Simulation summary

crystal; symmetry; case; experiment; theory; result
CaRhSiN; #129; -; -; HISS+SOC; N(E) within ~0.2 eV of EF 0.114 states/eV per atom
β-uranium disilicide (11-20); -; 4.0 Å thick; USi2 (phase not stated): work function = 3 eV (thermionic emission); HSE06; workfunction 4.0 eV